Crystal & Space group & Method & Density of states N(E) averaged over approximately E$_{F}$ ± 0.2 eV [states/eV per atom] \\
\hline
In$_{2}$AlP$_{3}$ & P-3m1, No. 164 & PBE & 0.471 \\